When TiBr4 adsorbed on α-cristobalite SiO2(101) with 2.4 OSiMe3 and 2.4 OH per nm² (coverage 0.61 per nm², intact) is calculated with r²SCAN+rVV10 (remark: distant slab atoms move, so it may depend on the cell's size; one of several forms of this termination), the total Bader charge summed over the adsorbate atoms, net of nuclear charge is 0.03 e and the adsorption-induced change in vacuum level, ΔE_vac is 0.48 eV. We ran HSE06 on r²SCAN geometries on an H atom (of a hydroxyl; nearest O at 0.982 and 1.80 Å; its O has Ga at 1.96 Å (which has 4 O), In at 2.20 Å (6 O), In at 2.49 Å (6 O)) at interstitial H (charge +1; as a hydroxyl; nearest metals Zn at 2.4 Å, Ga at 2.5 Å, Ga at 2.6 Å, In at 2.8 Å and In at 3.0 Å) in a-InGaZnO4 at a low density of 4.75 g/cm³ (remark: such values missed their lab check, which had only other elements; a learned potential made the glass; includes a lasting rearrangement of the glass) and found that its NQCC C_Q for ²H is 0.237 MHz and its EFG asymmetry parameter η is 0.07.